DFT results

When CoCu8(001) (I4/mmm, #139) (3.6 Å thick film) is calculated with r²SCAN+rVV10 (remark: doubtful: the k-mesh, or the interpolation on it, may be too coarse), the work function φ is 4.66 eV.
When a slab cut parallel to the (100) plane of Ca2AlF8 (~13 Å thick, indexed on the ordered crystal's axes, outermost Ca replaced by Sr) is calculated with HISS, the work function φ is 8.71 eV.
We ran PBEsol on a slab cut parallel to the (100) plane of Fe2Pt2Ni5 (~12 Å thick, indexed on the ordered crystal's axes, outermost Ni replaced by Co) and found that its work function φ is 5.09 eV.
We ran HSE06 on the (001) surface of VW2 (I4/mmm) (18.5 Å film) and found that its work function φ is 4.29 eV.
When In4SnTe5(001) (I4/mmm, #139) (15.5 Å thick film) is calculated with HSE06 (remark: doubtful), the work function φ is 4.51 eV.
When the (110) surface of YPdNiIn (F-43m) (4.6 Å film) is calculated with N12, the work function φ is 2.84 eV.
We ran HISS on BaNi3(11-20) (R-3m, #166) (10.2 Å thick film) (remark: doubtful: the cells may be in different spin or electronic states, so their differences needn't come from the stated change) and found that its work function φ is 2.57 eV.
When the (110) surface of BeSnSb2 (I-42d) (14.9 Å film) is calculated with PBEsol (remark: doubtful), the work function φ is 4.50 eV.